{"compound": "ZrSnS4", "space_group": "P-3m1, #164", "system": "vanadium-for-Zr substitution, 1/4 substitution", "method": "rVV10", "energy of substitution [eV]": 2.88}
{"compound": "orthorhombic PtSi", "space_group": "Pnma, #62", "system": "As-for-Si substitution (AsSi), 1/16 substitution", "method": "PET-OMAD-S (machine-learned potential)", "energy of substitution [eV]": 1.18}
{"compound": "FeSi-type RuSi", "space_group": "P213", "system": "Sb substituting for Si, 1 in 16", "method": "PET-OMAD-S (machine-learned potential)", "energy of substitution [eV]": 2.04}
{"compound": "Sc3InN4", "space_group": "Cmmm", "system": "Al substituting for In, 1 in 4", "method": "DFT (PBEsol)", "energy of substitution [eV]": -2.54}
{"compound": "HfSiC2", "space_group": "R3m, #160", "system": "Ga-for-Si substitution (GaSi), 1/7 substitution", "method": "DFT (PBEsol)", "energy of substitution [eV]": 1.63}
{"compound": "C54 TiSi2", "space_group": "Fddd", "system": "Sn substituting for Si, under +2.4% of biaxial strain in the (001) plane, 1 in 24", "method": "r2SCAN meta-GGA", "remark": "doubtful: it includes the strain energy of another functional's geometry", "energy of substitution [eV]": 0.99}
{"compound": "Ge6SiC", "space_group": "P3m1, #156", "system": "Ga-for-Ge substitution (GaGe) (site 3 of 6), 1/24 substitution", "method": "rev-vdW-DF2", "remark": "doubtful: it includes the strain energy of another functional's geometry", "energy of substitution [eV]": 0.07}
{"compound": "hP12-WB2", "system": "P-for-B substitution (PB) (site 3 of 3), 1/32 substitution", "method": "r2SCAN meta-GGA", "energy of substitution [eV]": 4.73}
{"compound": "Ru2Al3", "space_group": "I4/mmm, #139", "system": "Pb-for-Al substitution (PbAl) (next to 9 Al and 5 Ru), 1/15 substitution", "method": "PET-OMat-S (machine-learned potential)", "energy of substitution [eV]": 2.85}
{"compound": "KLiMnO2", "space_group": "C2/m, #12", "system": "Fe-for-Mn substitution (FeMn), 1/6 substitution", "method": "DFT-LDA", "energy of substitution [eV]": 0.42}
{"compound": "cubic SrTiO3", "space_group": "Pm-3m", "system": "Y substituting for Sr, 1 in 8", "method": "PET-OMat-S (machine-learned potential)", "energy of substitution [eV]": -0.36}
{"compound": "TiVSi4", "space_group": "P21/m, #11", "system": "Cr-for-vanadium substitution (Cr_V), 1/4 substitution", "method": "PET-OMat-S (machine-learned potential)", "energy of substitution [eV]": 0.83}